First-principles data

formula & case & theory & remark & result \\
\hline
pristine W(110) & reaction [C2H5O]* + Hf(OtBu)4 → OtBu* + [C2H5O]Hf(OtBu)3 (Hf(OtBu)4 = tetrakis(tert-butoxo)hafnium) at a full inhibitor layer of ethanol (bound by EtOH → C2H5O* + ½ H2; 6.7 per nm²), less one molecule per cell,, supercell area 1.48 nm², p_gas = 10 Pa & transition-state theory on rev-vdW-DF2//r2SCAN+rVV10 & not checked against measurements; from a constrained structure, not a true saddle; the final products' energy is unknown; the reference layer relaxed to a lower form; with estimated vibrations & log10 of the net rate per site in s⁻¹, ignoring competing reactions (150 °C) -57.8; log10 of the net rate per site in s⁻¹, ignoring competing reactions (250 °C) -48.2; log10 of the net rate per site in s⁻¹, ignoring competing reactions (350 °C) -41.6 \\
methylated a-SiO2 representing SiOCH, with surface densities of 2.8 nm⁻² for Si-CH3 and 1.4 nm⁻² for OH & reaction O-H* + HfCp2Me2 → O-Hf(C5H5)Me2* + CpH (HfCp2Me2 = bis(cyclopentadienyl)dimethylhafnium), supercell area 1.45 nm², p_gas = 10 Pa & transition-state theory on rev-vdW-DF2//r2SCAN+rVV10 & this method missed its lab check on sticking probabilities; one patch of a glass that a learned potential made; the slab may have a lower form; with estimated vibrations & log10 of the net rate per site in s⁻¹, ignoring competing reactions (150 °C) -9.1; log10 of the net rate per site in s⁻¹, ignoring competing reactions (250 °C) -7.9; log10 of the net rate per site in s⁻¹, ignoring competing reactions (350 °C) -7.1; log10 of the net rate per site in s⁻¹, ignoring competing reactions (450 °C) -6.5 \\
Si(100)-(2×1) with two H per dimer, one on each dimer atom & reaction Si-H* + HfCl4 → Si-Cl* + HfHCl3 at a full inhibitor layer of butylphosphonic acid (bound by BuPO3H2 + H* → PC4H10O3* + H2; 5.1 per nm²), supercell area 1.18 nm², p_gas = 10 Pa & transition-state theory on HSE06-D3(BJ)//r2SCAN+rVV10 & not checked against measurements; no saddle was found; the products lie above the transition state; with estimated vibrations & log10 of the net rate per site in s⁻¹, ignoring competing reactions (150 °C) -25.6; log10 of the net rate per site in s⁻¹, ignoring competing reactions (250 °C) -19.8; log10 of the net rate per site in s⁻¹, ignoring competing reactions (350 °C) -15.9 \\
a-Al2O3 with a surface OH coverage of 7.2 per nm² & reaction O-H* + GaMe3 → O-GaMe2* + CH4 (GaMe3 = trimethylgallium) at a full inhibitor layer of aniline (bound by aniline + OH* → C6H6N* + H2O; 4.5 per nm²), less one molecule per cell,, supercell area 1.11 nm², p_gas = 10 Pa & transition-state theory on rev-vdW-DF2//r2SCAN+rVV10 & not checked against measurements; a higher saddle may lie on the way; one patch of a glass that a learned potential made; the slab has a lower form; with estimated vibrations & log10 of the net rate per site in s⁻¹, ignoring competing reactions (150 °C) -9.5; log10 of the net rate per site in s⁻¹, ignoring competing reactions (250 °C) -8.3; log10 of the net rate per site in s⁻¹, ignoring competing reactions (350 °C) -7.5 \\
a-WO3 with 4.1 OH/nm² (W native oxide model) & reaction [C4H12NSi]H* + Hf(NMe2)4 → [C4H12NSi]Hf(NMe2)3* + HNMe2 (Hf(NMe2)4 = tetrakis(dimethylamido)hafnium) at a full inhibitor layer of bis(dimethylamino)dimethylsilane (bound by SiMe2(NMe2)2 + 2 H* → SiC4H13N* + C2H7N; 2.0 per nm²), supercell area 1.46 nm², p_gas = 10 Pa & transition-state theory on ωB97M-V//r2SCAN+rVV10 & not checked against measurements; a structure isn't fully relaxed; from a constrained structure, not a true saddle; one patch of a glass that a learned potential made; other bonds change too; the reference layer relaxed to a lower form; with estimated vibrations & log10 of the net rate per site in s⁻¹, ignoring competing reactions (150 °C) -14.7; log10 of the net rate per site in s⁻¹, ignoring competing reactions (250 °C) -13.0; log10 of the net rate per site in s⁻¹, ignoring competing reactions (350 °C) -11.8 \\
bare Mo(110) & reaction Hf(NMe2)4 → Hf(NMe2)3* + NMe2* (Hf(NMe2)4 = tetrakis(dimethylamido)hafnium) at a full inhibitor layer of pyridine (bound by pyridine → C5H4N* + ½ H2; 4.6 per nm²), 1.54 nm² cell, gas at 10 Pa & transition-state theory on r2SCAN+rVV10 & not checked against measurements; a higher saddle may lie on the way; with estimated vibrations & log10 of the net rate per site in s⁻¹, ignoring competing reactions (150 °C) -42.0; log10 of the net rate per site in s⁻¹, ignoring competing reactions (250 °C) -35.2; log10 of the net rate per site in s⁻¹, ignoring competing reactions (350 °C) -30.5 \\
amorphous MoO3, OH coverage 4.1 nm⁻² (native MoOx model) & reaction O-[C6H11]* + MoO2Cl2 → O-MoOCl2(O[C6H11])* at a full inhibitor layer of 3-hexyne (bound by hexyne + H* → C6H11*; 2.7 per nm²), supercell area 1.46 nm², p_gas = 10 Pa & transition-state theory on r2SCAN+rVV10 & not checked against measurements; one patch of a glass that a learned potential made; the product can fall back, so it assumes a further step that takes 1 s; with estimated vibrations & log10 of the net rate per site in s⁻¹, ignoring competing reactions (250 °C) -5.8; log10 of the net rate per site in s⁻¹, ignoring competing reactions (400 °C) -7.6; log10 of the net rate per site in s⁻¹, ignoring competing reactions (550 °C) -8.8 \\
bare Ru(0001) & reaction [C4H9S]* + Ru(EtCp)(NC4H4) → EtCp* + [C4H9S]Ru(NC4H4) (Ru(EtCp)(NC4H4) = (ethylcyclopentadienyl)(pyrrolyl)ruthenium) at a full inhibitor layer of butanethiol (bound by BuSH → C4H9S* + ½ H2; 5.7 per nm²), 1.57 nm² cell, gas at 10 Pa & transition-state theory on optB88-vdW//r2SCAN+rVV10 & not checked against measurements; a structure isn't fully relaxed; an inhibitor lifts off the surface, over an unknown barrier; from a constrained structure, not a true saddle; its electronic state is in doubt; the final products' energy is unknown; with estimated vibrations & log10 of the net rate per site in s⁻¹, ignoring competing reactions (150 °C) -65.2; log10 of the net rate per site in s⁻¹, ignoring competing reactions (250 °C) -53.0; log10 of the net rate per site in s⁻¹, ignoring competing reactions (350 °C) -44.7 \\
bare TiN(100) & reaction Mo(PhEt)2 → Mo(PhEt)* + PhEt* (Mo(PhEt)2 = bis(ethylbenzene)molybdenum) at a full inhibitor layer of butanal (bound by butanal → C4H7O* + ½ H2; 5.6 per nm²), less one molecule per cell,, 1.78 nm² cell, gas at 10 Pa & transition-state theory on rev-vdW-DF2//r2SCAN+rVV10 & not checked against measurements; from a constrained structure, not a true saddle; the final products' energy is unknown; with estimated vibrations & log10 of the net rate per site in s⁻¹, ignoring competing reactions (150 °C) -93.9; log10 of the net rate per site in s⁻¹, ignoring competing reactions (250 °C) -76.3; log10 of the net rate per site in s⁻¹, ignoring competing reactions (350 °C) -64.3 \\
a-HfO2 with a surface OH coverage of 6.7 per nm² & reaction [C2H3O2]* + HfCp(NMe2)3 → NMe2* + [C2H3O2]Hf(C5H5)(NMe2)2* (HfCp(NMe2)3 = (cyclopentadienyl)tris(dimethylamido)hafnium) at a full inhibitor layer of acetic acid (bound by AcOH + OH* → C2H3O2* + H2O; 6.7 per nm²), less one molecule per cell,, supercell area 1.19 nm², p_gas = 10 Pa & transition-state theory on rev-vdW-DF2//r2SCAN+rVV10 & not checked against measurements; one patch of a glass that a learned potential made; the product can fall back, so it assumes a further step that takes 1 s; with estimated vibrations & log10 of the net rate per site in s⁻¹, ignoring competing reactions (150 °C) -37.5; log10 of the net rate per site in s⁻¹, ignoring competing reactions (250 °C) -34.2; log10 of the net rate per site in s⁻¹, ignoring competing reactions (350 °C) -31.9 \\
Co native oxide surface model: wurtzite CoO(0001), 5.7 OH/nm², all bridging & reaction O-H* + Ru(EtCp)2 → O-Ru(EtCp)* + EtCpH (Ru(EtCp)2 = bis(ethylcyclopentadienyl)ruthenium) at a full inhibitor layer of aniline (bound by aniline + OH* → C6H6N* + H2O; 3.6 per nm²), supercell area 1.40 nm², p_gas = 10 Pa & transition-state theory on HSE06-D3(BJ)//r2SCAN+rVV10 & not checked against measurements; a higher saddle may lie on the way; an unconfirmed saddle; other bonds change too; with estimated vibrations & log10 of the net rate per site in s⁻¹, ignoring competing reactions (150 °C) -34.6; log10 of the net rate per site in s⁻¹, ignoring competing reactions (250 °C) -28.2; log10 of the net rate per site in s⁻¹, ignoring competing reactions (350 °C) -23.8 \\
hydroxylated (-111) surface of monoclinic ZrO2, with 4.5 bridging OH groups per nm² & reaction O-H* + Mo(PhEt)2 → O-Mo(PhEt)(PhEt·H)* (Mo(PhEt)2 = bis(ethylbenzene)molybdenum), supercell area 1.33 nm², p_gas = 10 Pa & transition-state theory on r2SCAN+rVV10 & this method missed its lab check on sticking probabilities; a lower path may exist; the product can fall back, so it assumes a further step that takes 1 s; with estimated vibrations & log10 of the net rate per site in s⁻¹, ignoring competing reactions (150 °C) -8.5; log10 of the net rate per site in s⁻¹, ignoring competing reactions (250 °C) -9.7; log10 of the net rate per site in s⁻¹, ignoring competing reactions (350 °C) -10.5; log10 of the net rate per site in s⁻¹, ignoring competing reactions (450 °C) -11.0 \\
pristine Cu(111) & reaction [C6H4N3]* + Hf(NMe2)4 → NMe2* + [C6H4N3]Hf(NMe2)3* (Hf(NMe2)4 = tetrakis(dimethylamido)hafnium) at a full inhibitor layer of benzotriazole (bound by benzotriazole → C6H4N3* + ½ H2; 4.7 per nm²), less one molecule per cell,, supercell area 1.48 nm², p_gas = 10 Pa & transition-state theory on r2SCAN+rVV10 & not checked against measurements; an unconfirmed saddle; the product can fall back, so it assumes a further step that takes 1 s; with estimated vibrations & log10 of the net rate per site in s⁻¹, ignoring competing reactions (150 °C) -27.0; log10 of the net rate per site in s⁻¹, ignoring competing reactions (250 °C) -25.4; log10 of the net rate per site in s⁻¹, ignoring competing reactions (350 °C) -24.2 \\
a-TiO2 with a surface OH coverage of 4.1 per nm² & reaction Ru(tmm)(CO)3 → Ru(tmm)(CO)2* + CO (Ru(tmm)(CO)3 = tricarbonyl(trimethylenemethane)ruthenium) at a full inhibitor layer of pyridine (bound by pyridine + H* → C5H6N*; 1.4 per nm²), supercell area 1.46 nm², p_gas = 10 Pa & transition-state theory on ωB97M-V//r2SCAN+rVV10 & not checked against measurements; an unconfirmed saddle; one patch of a glass that a learned potential made; the reference layer relaxed to a lower form; the separated products may be too high; with estimated vibrations & log10 of the net rate per site in s⁻¹, ignoring competing reactions (150 °C) -11.0; log10 of the net rate per site in s⁻¹, ignoring competing reactions (250 °C) -9.1; log10 of the net rate per site in s⁻¹, ignoring competing reactions (350 °C) -7.7 \\
Cu2O(100) with 5.6 bridging OH per nm² (a model of copper's native oxide) & reaction O-H* + MoCl5 → O-MoCl4* + HCl at a full inhibitor layer of acetic acid (bound by AcOH + OH* → C2H3O2* + H2O; 5.6 per nm²), less one molecule per cell,, 1.43 nm² cell, gas at 10 Pa & transition-state theory on HSE06-D3(BJ)//r2SCAN+rVV10 & not checked against measurements; an unconfirmed saddle; the separated products may be too high; with estimated vibrations & log10 of the net rate per site in s⁻¹, ignoring competing reactions (250 °C) 0.8; log10 of the net rate per site in s⁻¹, ignoring competing reactions (400 °C) 1.2; log10 of the net rate per site in s⁻¹, ignoring competing reactions (550 °C) 0.9 \\
amorphous Si3N4, surface groups: 4.3 NH2/nm² + 4.3 NH/nm² & reaction NH2* + FC6H4NH2 → C6H5FN* + NH3, supercell area 1.16 nm², p_gas = 10 Pa & transition-state theory on r2SCAN+rVV10 & this method missed its lab check on sticking probabilities; its edge-sharing tetrahedra may be unusually reactive; one patch of a glass that a learned potential made; the adsorbed and transition states count from slightly different forms of the surface; the slab has a lower form; with estimated vibrations & log10 of the net rate per site in s⁻¹, ignoring competing reactions (150 °C) -12.9; log10 of the net rate per site in s⁻¹, ignoring competing reactions (250 °C) -10.8; log10 of the net rate per site in s⁻¹, ignoring competing reactions (350 °C) -9.3; log10 of the net rate per site in s⁻¹, ignoring competing reactions (450 °C) -8.2 \\